Calculated properties

r2SCAN+rVV10 gives K₂Sc₂SnS₆ (space group C2/m, #12) a mean electron effective mass of 0.72 electron masses.

DFT-r2SCAN gives Sr₂NH (space group Fd-3m, #227) a mean electron effective mass of 0.98 electron masses.

r2SCAN+rVV10 predicts that Tl₂Cr₂TeSe₆ (space group C2/m, #12) has a mean electron effective mass of 0.46 electron masses.

DFT-r2SCAN gives Sr₂Cu₂GaAlO₇ (space group Ima2, #46) a mean electron effective mass of 4.00 electron masses.

DFT-r2SCAN gives MgGaRhO₄ (space group Imma, #74) a mean electron effective mass of 0.56 electron masses.

r2SCAN+rVV10 gives Na₃PuBr₇ (space group Cm, #8) a mean electron effective mass of 11.00 electron masses.

r2SCAN+rVV10 predicts that C₅H₅NIBr (space group P-1, #2) has a mean electron effective mass of 3.20 electron masses.

DFT-r2SCAN gives CaGd2O4 (space group Cmcm) a mean electron effective mass of 0.88 electron masses.

r2SCAN+rVV10 predicts that CsEuTaS₄ (space group P2₁/m, #11) has a mean electron effective mass of 1.70 electron masses.

r2SCAN+rVV10 gives PtSc₇Br₁₂ (space group R-3, #148) a mean electron effective mass of 3.70 electron masses.

DFT-r2SCAN gives NaSrRhH₆ (space group F-43m, #216) a mean electron effective mass of 0.55 electron masses.

DFT-r2SCAN gives Na₃Zn₂AuO₆ (space group C2/m, #12) a mean electron effective mass of 3.20 electron masses.